- ZrAuIn (P63mc): PET-OMat-S (machine-learned potential) stiffness matrix element C44 46.61 GPa, ν (Hill average) 0.308, vL (polycrystal) 3.732 km s⁻¹, isotropic aggregate VS 1.966 km s⁻¹, Debye temperature ΘD from the average sound velocity 236.4 K
- Ga4AlSb2As3 (R3m): DFT (PBEsol) stiffness matrix element C44 31.53 GPa, ν (Hill average) 0.259, empirical-model Hv 5.198 GPa, vL (polycrystal) 4.547 km s⁻¹, isotropic aggregate VS 2.594 km s⁻¹, Debye temperature ΘD from the average sound velocity 293.0 K
- SrAu5Zn (I-4m2): PET-OMat-S (machine-learned potential) stiffness matrix element C44 17.63 GPa, ν (Hill average) 0.406
- HfNbCN (I41md): PET-MAD-S 1.6 (machine-learned potential) stiffness matrix element C44 115.1 GPa, ν (Hill average) 0.229, vL (polycrystal) 6.371 km s⁻¹, isotropic aggregate VS 3.777 km s⁻¹, Debye temperature ΘD from the average sound velocity 550.8 K
- Nb2MoCo (P4/mmm): SevenNet-l3i5 (machine-learned potential) stiffness matrix element C44 24.26 GPa, ν (Hill average) 0.444, vL (polycrystal) 5.185 km s⁻¹, isotropic aggregate VS 1.650 km s⁻¹, Debye temperature ΘD from the average sound velocity 221.7 K
- ordered AlP0.25As0.5Sb0.25 (I-4): SevenNet-0+D3(BJ) (machine-learned potential) stiffness matrix element C44 37.91 GPa, maximum zone-centre vibrational frequency of the computational cell 382.3 cm^-1, ν (Hill average) 0.329, empirical-model Hv 4.424 GPa, vL (polycrystal) 5.611 km s⁻¹, isotropic aggregate VS 2.832 km s⁻¹
- Sc2Ru3Ir (R-3m): SevenNet-l3i5 (machine-learned potential) stiffness matrix element C44 33.35 GPa, ν (Hill average) 0.400, vL (polycrystal) 5.018 km s⁻¹, isotropic aggregate VS 2.045 km s⁻¹, Debye temperature ΘD from the average sound velocity 270.1 K
- BaSrCa2As2O (I4mm): MACE-MPA-0 (machine-learned potential) stiffness matrix element C44 23.72 GPa, ν (Hill average) 0.223, vL (polycrystal) 4.428 km s⁻¹, isotropic aggregate VS 2.643 km s⁻¹, Debye temperature ΘD from the average sound velocity 292.9 K